{"formula": "TiTaFeCo", "sg": "F-43m", "xc": "r2SCAN", "net magnetic moment [μB/atom]": 0.45}
{"formula": "VPd5Si", "sg": "P4/mmm", "case": "on the lattice of TiPd5Si", "xc": "r2SCAN", "net magnetic moment [μB/atom]": 0.23}
{"formula": "tetragonal VAl₈", "sg": "No. 139", "xc": "optB86b-vdW", "net magnetic moment [μB/atom]": 0.09}
{"formula": "monoclinic RhCo₂Pt₂", "sg": "No. 12", "xc": "r2SCAN", "net magnetic moment [μB/atom]": 1.15}
{"formula": "tetragonal Ru₂Ir₉Co", "sg": "No. 123", "case": "-0.5% equibiaxial strain in (100)", "xc": "r2SCAN", "remark": "doubtful", "net magnetic moment [μB/atom]": 0.17}
{"formula": "monoclinic MgAg₂MnO₄", "sg": "No. 10", "case": "(001) biaxial strain, ε∥ = -2.25%, ε⊥ = 0", "xc": "PBEsol", "net magnetic moment [μB/atom]": 0.38}
{"formula": "orthorhombic MnFe₂PdNi₂", "sg": "No. 47", "case": "under 4.5 GPa pressure", "xc": "r2SCAN", "net magnetic moment [μB/atom]": 0.00}
{"formula": "α-Fe2O3", "sg": "R-3c", "case": "at 2.5 GPa", "xc": "PBEsol", "net magnetic moment [μB/atom]": 0.40, "lab value": "Fe2O3 (α (hematite), R-3c) at ambient pressure: saturation moment per atom = 0.002 μB (in a saturating field, along perpendicular to [111], weak ferromagnetic moment of canted antiferromagnet)"}